{"formula": "BaNdInO4", "sg": "Cmcm", "xc": "DFT-r2SCAN", "crystallographic density Dx [g/cm^3]": 6.85}